compound	space group	method	electronic DOS at the Fermi energy [per eV per atom]
Al<sub>3</sub>La<sub>2</sub>Si	Pmm2	r2SCAN	0.39
Ag<sub>2</sub>TlCs<sub>2</sub>Br<sub>7</sub>	I4/mmm	r2SCAN+rVV10	0.18
CoFe<sub>5</sub>Ge<sub>6</sub>	P2/m	r2SCAN	0.46
Co<sub>16</sub>Nb<sub>6</sub>Si<sub>7</sub>	Fm-3m	r2SCAN	0.63
In2Ga	C2/m	r2SCAN	0.38
AlFe<sub>2</sub>VB<sub>4</sub>	Pmmm	r2SCAN	0.21
Au<sub>4</sub>Cu<sub>15</sub>Pt	P4/mmm	r2SCAN	0.22
PdRu<sub>2</sub>Nb	P4/mmm	r2SCAN	0.70
Ir<sub>7</sub>La<sub>2</sub>	R-3m	r2SCAN	0.88
LaMg2Zn2Sn2	R-3m	r2SCAN	0.26
Sn<sub>2</sub>IrCoLa	P4/nmm	r2SCAN	0.51
Cu<sub>4</sub>PtSi	C2/m	r2SCAN	0.33
InNi<sub>4</sub>Ca<sub>2</sub>Ge<sub>3</sub>	P-4m2	r2SCAN	0.57
MgRh2As	P4/mmm	r2SCAN	0.34
IrNiMg<sub>2</sub>	P4/mmm	r2SCAN	0.37
Bi<sub>6</sub>AuAg	R-3	r2SCAN+rVV10	0.51